First-principles data

crystal, functional, result
"Ni(CO)3/NiSi(010) (Ni/Si-terminated, axis convention b < a < c)", rev-vdW-DF2, smallest bond length between Ni of the adsorbate and Si of the surface 2.28 Å; shortest bond from adsorbate Ni to surface Ni 2.42 Å; smallest bond length between C of the adsorbate and Si of the surface 2.03 Å; smallest bond length between C of the adsorbate and Ni of the surface 1.91 Å; longest Ni-C bond length in the adsorbate 2.15 Å; longest C-O bond length in the adsorbate 1.19 Å
surface-bound Ni(PF3)3 on silicon-terminated NiSi2(111), rev-vdW-DF2, smallest bond length between Ni of the adsorbate and Si of the surface 2.44 Å; shortest bond from adsorbate Ni to surface Ni 2.75 Å; longest Ni-P bond length in the adsorbate 2.15 Å; length of the F–P bond in the adsorbed state 1.58 Å
Ni(CO)3 adsorbed on Ni-terminated δ-Ni2Si(100) (axes b < a < c), rev-vdW-DF2, smallest bond length between Ni of the adsorbate and Si of the surface 2.27 Å; shortest bond from adsorbate Ni to surface Ni 2.45 Å; smallest bond length between C of the adsorbate and Ni of the surface 1.80 Å; longest Ni-C bond length in the adsorbate 2.11 Å; longest C-O bond length in the adsorbate 1.17 Å